- Pt-Ag compound Pt7Ag4 (space group C2/m), (001)-oriented surface, 20.1 Å film: r2SCAN mean distance to the nearest neighbour 2.719 Å, distance between the film's outermost nuclei 19.49 Å, shortest distance between two atoms 2.649 Å
- Ba4SiGe3N8 (space group P-4): r2SCAN50 onset of strong absorption (10 per μm) 6.947 eV, reflectance at 589 nm 12.28 %, refractive index at 589 nm 2.079, extinction coefficient at 589 nm 0.000, refractive index at 193 nm 2.546, extinction coefficient at 193 nm 0.000
- LaScNiS3 (lanthanum scandium nickel sulfide) (space group P21/m), (010)-oriented surface, 3.7 Å film: r2SCAN calculated smallest direct gap 1.078 eV
- Ag2Te2O7 (space group Imma): HSE06 density of states within about 0.4 eV of the Fermi level 0.023 states/eV per atom
- Mn-Cu-In compound MnCu4In (space group P63mc), Mn(In)[0], 36-atom cell, from the pure elements: HSE06 (remark: doubtful: it includes the strain energy of another functional's geometry) formation energy 0.54 eV
- BaNi4Ga6 (space group P-6m2), neutral Ba-on-Ga antisite (11-fold site), 33-atom cell: r2SCAN+rVV10 density of states within about 0.4 eV of the Fermi level 0.401 states/eV per atom
- Zn2Si3O8 (space group C2/m): DD-r2SCANH calculated widest gap near the Fermi level 7.055 eV, calculated gap between filled and empty levels 7.055 eV
- Co-Al compound Co5Al6 (space group C2/m), Ni(Co) (14-fold site), 1 in 15: optB86b-vdW (remark: doubtful: it includes the strain energy of another functional's geometry) substitution energy -0.02 eV
- GaBP2 (space group P3m1), (11-20)-oriented surface, 7.0 Å film: LDA (remark: doubtful: it includes the strain energy of another functional's geometry) surface energy 0.61 J/m²
- HfTi3C3N (space group R3m), Zr substituting for Hf, 1 in 4: PBEsol density of states within about 0.4 eV of the Fermi level 0.200 states/eV per atom
- TiWMn4 (space group F-43m), neutral H interstitial, 24-atom cell, from the pure elements: LDA (remark: doubtful: it includes the strain energy of another functional's geometry) formation energy -0.16 eV
- Sc-Fe-Cu compound Sc8FeCu2 (space group C2/m), (110)-oriented surface, 8.9 Å film: r2SCAN surface energy 1.52 J/m²